Zr5Ru (Cmmm); r2SCAN+SOC; average volume per atom: 21.3 A^3/atom
FrTlI2 (R-3m); r²SCAN; static relative permittivity: 9.8